HSE12s predicts that cubic PdGe in P213 (at a pressure of 5 GPa) (remark: without LO-TO splitting) has a top zone-centre optical mode of 192 cm-1.

rVV10 gives rhombohedral In3GaS4 in R3m (remark: without LO-TO splitting) a top zone-centre optical mode of 293 cm-1.

rev-vdW-DF2 predicts that tetragonal GeS2 in I-42d (remark: doubtful: it relaxed to a cell whose proportions differ from the given one's by over 8%; without LO-TO splitting) has a top zone-centre optical mode of 380 cm-1.

GGA-PBEsol predicts that tetragonal ZrZnGe2 in P4/nmm (remark: without LO-TO splitting) has a top zone-centre optical mode of 239 cm-1.

MACE-MPA-0 (machine-learned potential) predicts that monoclinic Sr2CrNbO6 in C2/m (remark: not the ground state; without LO-TO splitting) has a top zone-centre optical mode of 789 cm-1.

r2SCAN+D3(BJ) gives trigonal SbGaSO6 in P312 (remark: without LO-TO splitting) a top zone-centre optical mode of 736 cm-1.

PET-OMAD-S (machine-learned potential) predicts that tetragonal CaZnGa2Al in I-4m2 (biaxial ε∥ = +1.5%, (001) plane) (remark: without LO-TO splitting) has a top zone-centre optical mode of 259 cm-1.

PET-OMAD-S (machine-learned potential) gives LiTiRhSi in F-43m (remark: without LO-TO splitting) a top zone-centre optical mode of 456 cm-1.

r²SCAN gives CaGaAlTe4 in P4/nbm (remark: without LO-TO splitting) a top zone-centre optical mode of 327 cm-1.

AM05 predicts that rhombohedral ZnHfN2 in R-3m (remark: without LO-TO splitting) has a top zone-centre optical mode of 811 cm-1.

PET-OMat-S (machine-learned potential) gives LiY2AuO2Te2 in P-4m2 (+0.8% uniaxial strain along [100]) (remark: without LO-TO splitting) a top zone-centre optical mode of 457 cm-1.

GFN1-xTB (tight binding) predicts that Sn3Ge8Pb in P3m1 (remark: without LO-TO splitting) has a top zone-centre optical mode of 236 cm-1.